- Ni2LaP2 [I4/mmm]: DFT (PBEsol) average DOS within approximately ±0.2 eV of the Fermi level 0.384 states/eV per atom
- ZnTe, ε_biax = -2% in the (110) plane: DFT (PBE) computed minimum direct energy gap 1.091 eV [observed: unstrained ZnTe (F-43m): band gap = 2.2 eV (approximate)]
- TaBiO4 [Cmmm]: DFT (PBEsol) mass density 8.924 g cm⁻³, ⟨dNN⟩ 2.037 Å, cell length a 7.194 Å, lattice parameter b 7.303 Å, lattice parameter c 3.216 Å, mean Ta-site bond distance (CN = 6) 2.011 Å [observed: TaBiO4 (phase not stated): density = 9.149 g/cm³ (from XRD lattice parameters)]
- Mg2PI [R3m], at the lattice parameters of Mg2AsI: LDA+SOC computed minimum direct energy gap 0.851 eV
- In2ScAlN4 [Pm], on the lattice of In2GaAlN4: DFT (PBEsol) ⟨dNN⟩ 1.971 Å, mean Sc-site bond distance (CN = 4) 2.058 Å
- ordered Ga0.5Al0.5Sb [R3m], [11-20] axis strained uniaxially by -4.5%: DFT (PBE) (remark: doubtful: the gap is so narrow that the bands may be inverted) hole conductivity effective mass (directional harmonic mean) 0.077 m_0
- ordered Sn0.75Ge0.25O [Cm], under 1.5 GPa pressure: rev-vdW-DF2 maximum distance from Ge to its first-shell neighbors 1.955 Å, relative change in volume ΔV/V0 -5.274 %
- WNbO4 [Cmmm], under 4 GPa pressure: DFT (PBE) average DOS within approximately ±0.2 eV of the Fermi level 0.484 states/eV per atom
- Mo3WS3Se5 [P3m1], ε_biax = -2.4% in the (0001) plane: PBE+D3(BJ) (remark: doubtful: the gap is so narrow that the bands may be inverted) average electron effective mass 0.58 m_0
- NiCrP8 [P-31c]: DFT (PBE) largest single-site spin moment (m_max) 0.000 μB
- ZnCd2Cl6 [C2/m], ε_biax = +1.6% in the (010) plane: PET-MAD-S 1.6+D3(BJ) (machine-learned potential) strain energy per atom 1.712 meV per atom, half-trace of the in-plane stress tensor (compression negative) 0.705 GPa
- GeS [Fm-3m], at the lattice parameters of GeSe: rev-vdW-DF2 Poisson's ratio (Hill) 0.136, longitudinal wave velocity of the polycrystalline aggregate 4.813 km/s, transverse sound velocity vt of the polycrystalline aggregate 3.123 km/s, Debye temperature (elastic) 358.0 K
- wurtzite ZnSe [P63mc], +2% biaxial strain in the (0001) plane: DFT (PBEsol) lowest optical phonon frequency at Γ (imaginary shown as negative) 48.63 1/cm
- Al3Zr3Y2 [Amm2], ε_biax = +2% in the (010) plane: MACE-MPA-0 (machine-learned potential) (remark: doubtful: it relaxed to a cell whose proportions differ from the given one's by over 8%) mean atomic volume 22.4 Å3/atom
- Sn3SO6 [Cmcm]: rev-vdW-DF2 mean atomic volume 17.0 Å3/atom
- SnGeBi4Te8, two-dimensional structure, εxx = +2%, other strain components zero, x ∥ shortest lattice vector: HSE06 hybrid DFT computed band gap 0.92 eV